Simulation summary

1. YSc2In3S6 (space group C2/m): HSE06 theoretical band gap 1.07 eV
2. Ca3AlGa2Si2NbO14 (space group C2), +1% uniaxial strain along [100], other dimensions held: sX-LDA theoretical band gap 5.23 eV
3. BaPdO3 (space group #186), [11-20] axis strained by +2.4%, remaining dimensions unchanged: B3PW91 theoretical band gap 3.60 eV
4. ordered In0.5Ga0.5Se0.5Te0.5 (space group #156), ε_biax = -1.5% in the (0001) plane, all other strains zero: r²SCAN+D4+SOC theoretical band gap 0.37 eV
5. Li4Se3S (space group P3m1), +5.4% shear strain between [0001] and [11-20]: HSE06 theoretical band gap 1.35 eV
6. BeGa2SiN4 (space group I-42m): PBEsol theoretical band gap 3.35 eV
7. C (space group R-3m), +3.6% uniaxial strain along [0001]: LDA theoretical band gap 0.00 eV; vs measured: unstrained C (diamond, Fd-3m): band gap 5.3 eV (298 K)
8. ordered CdSi0.5Ge0.5N2 (space group #82): HSE06 theoretical band gap 2.55 eV
9. SnCaF4 (space group #123): HSE06 theoretical band gap 4.54 eV
10. Cd2AlPN4 (space group #31): SOGGA11-X theoretical band gap 4.39 eV
11. YTlSSe (space group #187), under uniaxial strain of -2.4% in the [0001] direction: HSE06 theoretical band gap 1.77 eV
12. TiRh2Ga (space group I4/mmm): vdW-DF-C09 theoretical band gap 0.00 eV
13. Pb5Se4Te (space group R3m), on the lattice of Hg5Se4Te: AM05 (remark: doubtful: the gap is so narrow that the bands may be crossed or inverted) theoretical band gap 0.06 eV
14. V3W (space group #225): r2SCAN theoretical band gap 0.00 eV
15. CoCu7 (space group #69): HSE06 theoretical band gap 0.00 eV
16. Ta3V2 (space group #139): HSEsol theoretical band gap 0.00 eV
17. Ba4Tl3InBi4 (space group Cm), on the lattice of Ba4Tl3InSb4: r2SCAN theoretical band gap 0.85 eV
18. InSeS (space group #14): LDA theoretical band gap 1.11 eV
19. TaNi2In (space group #225): MN12-SX theoretical band gap 0.00 eV
20. silver aluminum disulfide (space group #156), +1.5% (11-20) biaxial strain: AM05 theoretical band gap 1.66 eV; vs measured: unstrained AgAlS2 (chalcopyrite, I-42d): band gap 3.13 eV
21. W2SeS2Te (space group Cm): HSE06 theoretical band gap 0.85 eV
22. Sr3Bi2O8 (space group #166): HISS+SOC theoretical band gap 3.92 eV
23. TaNb4Mo (space group Cmmm), +2% uniaxial strain along [100], other dimensions held: HSE06 theoretical band gap 0.00 eV
24. K2PbSTe (space group #11), applied [100]–[010] shear of +3.6%: HSE06 theoretical band gap 1.66 eV
25. CaHgI2 (space group R-3m), +1.5% biaxial strain in the (11-20) plane: HSE06 theoretical band gap 4.09 eV
26. PtZnSi (space group #129): HSE06 theoretical band gap 0.00 eV
27. 2H-SnS2 (space group P-3m1), -2% uniaxial strain along [1-100]: DD-PBE0 theoretical band gap 2.14 eV; vs measured: SnS2 (P-3m1): band gap 2.2 eV (n-type)
28. Cs2Li4Br5Cl (space group #121), pressure: 0.5 GPa: r²SCAN0 theoretical band gap 7.03 eV
29. Na2PtI6 (space group #148): r²SCAN+D3(BJ) theoretical band gap 1.23 eV
30. indium(III) phosphide (space group #136): LDA theoretical band gap 0.49 eV; vs measured: InP (F-43m): band gap 1.3 eV (300 K)
31. ordered CdGe0.5Si0.5Bi2 (space group #82): r2SCAN theoretical band gap 0.00 eV
32. Ba2CuNiO4 (space group #12), -3% (001) biaxial strain: SCAN0 theoretical band gap 3.99 eV